DFT results

Calculations on substitutional Mg paired with substitutional Al in C (space group Fd-3m) (charge 0, spin 1/2, about Cs symmetry, nucleus: C with 4 C at 1.53 to 1.55 Å, 2.43 Å from the atom with the most spin, mean of 4 alike) with HSE06 yield a smallest-magnitude principal value of the ¹³C hyperfine tensor of 7.72 MHz, a ¹³C hyperfine principal value A<sub>2</sub> (intermediate in magnitude) of 7.83 MHz, a largest-magnitude principal value of the ¹³C hyperfine tensor of 17.1 MHz and a core contribution to A<sub>iso</sub>(¹³C) of -3.09 MHz.

With HSE06, we obtain for H at an interstitial site paired with Ga replacing Si in 4H-SiC (4H polytype, charge -1, spin 1/2, on the quasi-cubic site of Si, about Cs symmetry, nucleus: C with 4 Si at 1.88 to 1.91 Å, 2.3 Å from the atom with the most spin) (remark: this charge is never the stable one) a smallest-magnitude principal value of the ¹³C hyperfine tensor of 14.5 MHz, a ¹³C hyperfine principal value A<sub>2</sub> (intermediate in magnitude) of 14.8 MHz, a largest-magnitude principal value of the ¹³C hyperfine tensor of 27.3 MHz and a core contribution to A<sub>iso</sub>(¹³C) of -3.52 MHz.

Calculations on C on N's site next to a vacancy of N in BN (space group F-43m) (charge +1, spin 1/2, about Cs symmetry, nucleus: C with 4 B at 1.49 to 1.62 Å, part of the defect, 4.1 Å from the atom with the most spin) with HSE06 yield a smallest-magnitude principal value of the ¹³C hyperfine tensor of -3.59 MHz, a ¹³C hyperfine principal value A<sub>2</sub> (intermediate in magnitude) of -3.78 MHz, a largest-magnitude principal value of the ¹³C hyperfine tensor of 9.66 MHz and a core contribution to A<sub>iso</sub>(¹³C) of -4.12 MHz.

Calculations on C on Al's site next to Mg on Al's site in α-Al2O3 (space group R-3c) (charge -1, spin 1/2, about C1 symmetry, nucleus: C with 3 O at 1.37 to 1.41 Å, part of the defect and with the most spin) with HSE06 yield a smallest-magnitude principal value of the ¹³C hyperfine tensor of 447 MHz, a ¹³C hyperfine principal value A<sub>2</sub> (intermediate in magnitude) of 448 MHz, a largest-magnitude principal value of the ¹³C hyperfine tensor of 694 MHz and a core contribution to A<sub>iso</sub>(¹³C) of -87.2 MHz.

With HSE06, we obtain for C on Si's site next to S on O's site in α-quartz SiO2 (space group P3221) (charge +1, spin 1/2, about C1 symmetry, nucleus: C with 3 O at 1.28 Å, part of the defect, 2.71 Å from the atom with the most spin) a smallest-magnitude principal value of the ¹³C hyperfine tensor of -0.36 MHz, a ¹³C hyperfine principal value A<sub>2</sub> (intermediate in magnitude) of -0.73 MHz, a largest-magnitude principal value of the ¹³C hyperfine tensor of 1.28 MHz and a core contribution to A<sub>iso</sub>(¹³C) of 0.06 MHz.